Task: estimate the PET-OMAD-S (machine-learned potential) result for Al<sub>2</sub>ZnW (Pmm2, no. 25).
Answer: shear modulus (Hill average) 71.83 GPa, Young's modulus (Hill average) 183.2 GPa, energy relative to the I4/mmm structure 95.68 meV/atom, Poisson's ratio (Hill average) 0.275, longitudinal speed of sound in a polycrystal 5.234 km/s and transverse speed of sound in a polycrystal 2.915 km/s

Task: estimate the LDA result for C<sub>10</sub>H<sub>4</sub>N<sub>2</sub>S<sub>2</sub> (P-1, no. 2) (-0.5% biaxial strain in the (010) plane) (remark: doubtful).
Answer: hole mass (harmonic mean over directions) 2.130 m_e

Q: What does GGA-PBEsol give for CdAu<sub>5</sub>Pd<sub>6</sub> (P2/m, no. 10)?
A: The energy of formation is -0.16 eV per atom.

Task: estimate the PET-OMAD-S (machine-learned potential) result for InAl4P4Sb (R3m) (+3% biaxial strain in the (0001) plane, other dimensions held).
Answer: energy relative to the unstrained cell 20.47 meV/atom and mean in-plane stress, positive in tension 4.441 GPa

Q: What does r²SCAN give for InSn<sub>2</sub>AgTe<sub>4</sub> (P2/m, no. 10)?
A: The lattice constant a is 7.523 Å, the lattice constant b is 4.400 Å, the lattice constant c is 7.575 Å, the density is 6.827 g/cm³ and the mean distance to the nearest neighbour is 3.057 Å.

Q: What does r²SCAN give for chalcopyrite CuBSe<sub>2</sub> (I-42d, no. 122)?
A: The volume is 16.9 Å³ per atom.

Task: estimate the r²SCAN result for Ir<sub>8</sub>Fe<sub>3</sub> (C2/m, no. 12) (+1.12% shear strain between [001] and [010]).
Answer: net moment 0.89 μB per atom

Task: estimate the rev-vdW-DF2 result for H<sub>3</sub>CdSI<sub>3</sub> (P1, no. 1).
Answer: lattice constant a 4.626 Å, lattice constant b 7.003 Å, lattice constant c 7.185 Å, density 3.825 g/cm³ and mean distance to the nearest neighbour 2.025 Å